compound & system & method & remark & result \\
\hline
Cl-covered Si(001)-2×1 & band of the antisymmetric Si-Cl stretch of Cl bonded to Si (2 modes per cell) at the reacting site after the step SiCl2(g) + Cl* → SiCl3* (at a surface Ge atom next to Ge), 2.4 nm² cell & rev-vdW-DF2 & the product may have lower forms & intensity-weighted band center in the harmonic approximation 568 1/cm \\
amorphous SiO2 with 4.1 Si-CH3 per nm² & band of the Si-C stretch of CH3 bonded to Si (mixed with the motion of the slab's own bonds; 4 modes per cell), 1.5 nm² supercell & r2SCAN+rVV10 & such values missed their lab check in r2SCAN+rVV10; one small patch, and a learned potential made the glass; less sure, as it couples to atoms that were held & intensity-weighted band center in the harmonic approximation 775 1/cm; harmonic vibrational frequency upon H-to-D isotopic substitution 697 1/cm \\